Within TASK, W2MoSe3STe2 (space group P1) (Cm order with 42% unlike pairs) is found to have a computed band gap Eg of 1.18 eV.